Calculations on aluminum- and germanium-doped HfO2 in the nonpolar Pbcn o-phase (12.5% and 6.25% of cation sites, respectively) with a compensating oxygen deficiency of 3.12% of the O sites (σ = 0, single SQS configuration, Hf26Al4Ge2O62) with r2SCAN+rVV10 yield an effective coordination number of O of 2.8 and a mean bond length of O of 2.025 Å.
Calculations on HfO2 (polar orthorhombic Pca2₁) doped with Co on 9.38% of the cation sublattice and charge-balanced by vacancies on 4.69% of O sites (zero stress, one Hf29Co3O61 SQS supercell, coherent switching path through the t-phase) with HSE06 on r2SCAN+rVV10 geometries (remark: not checked against measurements) yield a switching barrier of 20.1 meV per formula unit.
Calculations on antipolar orthorhombic (Pbca) Hf0.5Zr0.5O2 doped with 12.5 cat.% In, charge-compensated by oxygen vacancies on 3.12% of the O sites (σ = 0, single SQS configuration, Hf14Zr14In4O62) with r2SCAN+rVV10 yield an effective coordination number of In of 6.0, a mean bond length of In of 2.175 Å, an effective coordination number of Hf of 6.6, a mean bond length of Hf of 2.122 Å, an effective coordination number of Zr of 6.7 and a mean bond length of Zr of 2.146 Å.
With DLPNO-CCSD(T)/CBS//B3LYP-D4 plus ωB97M-V/SMD solvation, we obtain for the aqueous cleavage of the Si-Si bond of SiH2-SiH2 in the ring SiH2(SiH2)4 (a cluster model of amorphous silicon) by F⁻ (1 M etchant, 3 more waters treated explicitly, associative channel) (remark: this method missed its lab check) a Gibbs energy of the reactant complex relative to the separated reactants (25 °C) of 21.5 kJ/mol, a Gibbs energy of the first transition state relative to the separated reactants (Si-F forms, 25 °C) of 63.8 kJ/mol, a Gibbs energy of the first intermediate relative to the separated reactants (adduct, 25 °C) of 55.5 kJ/mol, a Gibbs energy of the second intermediate relative to the separated reactants (with the bond broken and a new group on the center, 25 °C) of 81.8 kJ/mol, a Gibbs energy of the third intermediate relative to the separated reactants (with the bond broken and a new group on the center, 25 °C) of 81.4 kJ/mol and a Gibbs energy of the fourth transition state relative to the separated reactants (H transfer, 25 °C) of 95.4 kJ/mol.
Calculations on perovskite SrTiO3 with 4 Zr for Ti in 8 formula units (one quasi-random cell, stress-free, space group Cc, pseudocubic axes a ≤ b ≤ c, single domain at 0 K and fixed strain) with PBEsol (remark: the same calculation in r2SCAN+rVV10 missed its lab check; the cell is polar, so this may be a frozen ferroelectric's response; omits the quantum motion that keeps real SrTiO3 non-polar) yield a mean static permittivity of 65.0, a static permittivity along a of 71.3, a static permittivity along b of 61.8 and a static permittivity along c of 61.8.
With transition-state theory on optB88-vdW//r2SCAN+rVV10, we obtain for MoO2Cl2 adsorbed on a full inhibitor layer of butylphosphonic acid (bound by BuPO3H2 + OH* → PC4H10O3* + H2O; 3.4 per nm²) on native oxide of molybdenum, modeled as amorphous MoO3 with 4.1 OH per nm² (slab cell with a surface area of 1.46 nm²) (remark: not checked against measurements; one patch of a glass that a learned potential made; with estimated vibrations) a log10 of the rate constant of molecular desorption in s⁻¹ (250 °C) of 11.3 and a log10 of the rate constant of molecular desorption in s⁻¹ (400 °C) of 12.8.
Calculations on wurtzite-type AlN with magnesium substituted on 25% and germanium on 25% of the cation sites (σ = 0, single SQS configuration, Al24Mg12Ge12N48) with LDA (remark: not checked against measurements) yield a lattice constant a of 3.153 Å and a lattice constant c of 5.048 Å.
Calculations on the etch step (*N)2(*NH)HfF + HF(g) + H2O(g) → (*N)2HfF2···*NH2 + H2O(g) (HF adding across the Hf-N back bond (to *NH), with H2O as the proton's relay; Hf in place of the reacting Si atom; the site also has a dative bond to *NH) on β-Si3N4(0001) (NH2: 6.0 nm⁻², NH: 6.0 nm⁻²) (1.50 nm² slab model) with transition-state theory on r2SCAN+rVV10 (remark: this method missed its lab check on barriers) yield a log10 of the rate constant of crossing the barrier in s⁻¹ (from the adsorbed state, 25 °C) of 6.9, a log10 of the rate constant of crossing the barrier in s⁻¹ (from the adsorbed state, 250 °C) of 9.6 and a log10 of the rate constant of crossing the barrier in s⁻¹ (from the adsorbed state, 600 °C) of 11.1.
With PBEsol + defect scattering theory, we obtain for the point defect Ar_Si in orthorhombic TiSi2 in Fddd (a < b < c) (remark: not checked against measurements) a residual resistivity in the dilute limit (averaged over directions) of 16.6 μΩ cm per at.%.
With r2SCAN+rVV10, we obtain for o-ZrO2:Si (Pca2₁, 12.5% of cations) with the dopants filling successive neighbouring cation planes stacked along [100] (stress-free Zr28Si4O64 cell, monodomain, 1 = long axis, 3 = polarization direction with fluorite as the nonpolar reference) (remark: functionals disagree widely) a clamped-ion piezoelectric constant e33 of 0.48 C/m² and an internal-strain part of the piezoelectric constant e33 of -2.03 C/m².
Calculations on the initial uptake of bis(ethylcyclopentadienyl)ruthenium after the inhibitor chlorotrimethylsilane (100 Pa; a layer with a one-molecule gap in each cell wherever it stays) on bare Ru(0001) versus methylated amorphous SiO2 (SiOCH model) with 2.8 Si-CH3 per nm² and 1.4 OH per nm² (precursor pressure of 10 Pa) with transition-state theory on optB88-vdW//r2SCAN+rVV10 (no better than guessing on published processes) (remark: r2SCAN+rVV10 missed its lab check on sticking probabilities; first steps on ideal surfaces, not a film's selectivity; one patch of a glass that a learned potential made; the limits are for a further step that takes 1 s or no time; the slab may have a lower form; this approach missed its lab check on selectivity; uptake on Ru(0001) may be too high; uptake on SiOCH may be too high) yield a lower limit of log10 of the uptake rate on Ru(0001) over that on SiOCH (150 °C) of 14.4 and a upper limit of log10 of the uptake rate on Ru(0001) over that on SiOCH (150 °C) of 18.1.
With r2SCAN+rVV10, we obtain for the reaction Si-O + H2O → Si-OH + H-O of one molecule with one Si-O bond in Al2SiO5 with an amorphous structure (pre-reaction complex at a representative 1.61 Å Si–O bond, attacked Si coordinated by 4 O, leaving O by 2 Si at 144° to that bond) (remark: a learned potential made the glass; other bonds change too) a distance from the attacked Si to the leaving O of 1.62 Å, a distance from the attacked Si to the molecule's O of 4.15 Å, a distance from the molecule's O to the transferred H of 0.99 Å and a distance from the leaving O to the transferred H of 4.76 Å.